Computed values

r²SCAN run on NaLaFeWO6 (space group No. 4) finished: lattice parameter a = 5.512 Å, b-axis lattice constant = 5.517 Å, c-axis length = 7.948 Å
r²SCAN run on mitrofanovite Pt3Te4 (space group R-3m), Ir substituting for Pt (next to 3 Pt and 3 Te), 8.33% Ir finished: lattice parameter a = 4.006 Å, average of the 6 shortest interatomic distances from the doping site = 2.659 Å, relative variation of the volume per atom = 0.025 %
r²SCAN run on W2Ir9Pd (space group No. 123) finished: lattice parameter a = 3.873 Å, c-axis length = 11.57 Å
r²SCAN run on La2MnIr4As3 (space group C222), Sb substituting for As (4-fold site), 1 in 9 (remark: not the ground state) finished: lattice parameter a = 5.952 Å, b-axis lattice constant = 5.951 Å, c-axis length = 10.61 Å, average of the 4 shortest interatomic distances from the doping site = 2.646 Å, relative variation of the volume per atom = 1.389 %
r²SCAN run on Sr2AuZn3 (space group Fmmm) finished: lattice parameter a = 8.569 Å, b-axis lattice constant = 9.018 Å, c-axis length = 15.56 Å
r²SCAN run on TiNbAl2 (space group No. 119), Ge_Al center (site 1 of 2), 1 in 18 finished: lattice parameter a = 3.867 Å, c-axis length = 8.783 Å, average of the 12 shortest interatomic distances from the doping site = 2.861 Å, relative variation of the volume per atom = -0.194 %
r²SCAN run on InAl4As2Sb3 (space group R3) finished: lattice parameter a = 11.31 Å, c-axis length = 52.65 Å
r2SCAN+rVV10 run on PbO (space group P63mc), Sb substituting for Pb (site 2 of 2), 1 in 16 finished: lattice parameter a = 3.967 Å, c-axis length = 12.12 Å, average of the 4 shortest interatomic distances from the doping site = 2.072 Å, relative variation of the volume per atom = -1.353 %
GGA-PBEsol run on Y3ScIn4, (110) slab, about 10 Å thick finished: lattice parameter a = 5.143 Å, b-axis lattice constant = 14.81 Å, mean nearest-neighbour (NN) spacing = 3.137 Å, thickness excluding van der Waals radii = 7.947 Å
r²SCAN run on L21 ScNi2Ga, Li_Sc center, 1 in 8 finished: lattice parameter a = 5.952 Å, average of the 8 shortest interatomic distances from the doping site = 2.492 Å, relative variation of the volume per atom = -1.755 %
r²SCAN run on A15 Mo3Sn, Cr_Mo center, 1 in 24 finished: lattice parameter a = 5.082 Å, average of the 14 shortest interatomic distances from the doping site = 2.937 Å, relative variation of the volume per atom = -0.671 %
HSE run on CsBiNb2O7 (space group Pmc21), S substituting for O (site 4 of 4), 7.14% S finished: lattice parameter a = 11.53 Å, b-axis lattice constant = 5.628 Å, c-axis length = 5.726 Å, average of the 2 shortest interatomic distances from the doping site = 2.440 Å, relative variation of the volume per atom = 7.257 %
r²SCAN run on La5SnTe4 (space group No. 87), Lu_La center (next to 1 Sn and 5 Te), 1 in 15 finished: lattice parameter a = 10.28 Å, c-axis length = 6.486 Å, average of the 6 shortest interatomic distances from the doping site = 3.112 Å, relative variation of the volume per atom = -1.353 %
GGA-PBEsol run on KHS (space group R3m), Na substituting for K, 1 in 12 finished: lattice parameter a = 4.882 Å, c-axis length = 9.532 Å, average of the 3 shortest interatomic distances from the doping site = 2.679 Å, relative variation of the volume per atom = -2.093 %
r²SCAN run on NbCoSi (space group No. 166) finished: lattice parameter a = 3.832 Å, c-axis length = 21.38 Å, crystallographic density D_x = 6.592 g/cc, mean nearest-neighbour (NN) spacing = 2.398 Å, Nb–neighbour distance averaged over the 10 closest atoms = 2.745 Å
HSE run on Sc2ZnO4 spinel finished: lattice parameter a = 8.734 Å